- Bi2LuO4I (space group P4/mmm): r2SCAN calculated band gap 1.81 eV
- α-quartz-type AlPO4: HSE06 calculated band gap 7.72 eV; vs observed: AlPO4 (phase not stated): optical gap 8.1 eV
- NbBa2O4 (space group I4/mmm): PBEsol calculated band gap 0.00 eV
- RaAsS3 (space group P2_1/c): HSE06 calculated band gap 3.31 eV
- IrMoB2 (space group Imm2): r2SCAN+rVV10 calculated band gap 0.00 eV
- ferroelectric Ta2Bi2SrO9: HSE06 calculated band gap 3.75 eV; vs observed: band gap 3.94 eV (photoconductivity)
- Li3Ca4RhN4 (space group Pm): r2SCAN calculated band gap 0.10 eV
- V12Sr19O49 (space group P3): HSE06 calculated band gap 3.25 eV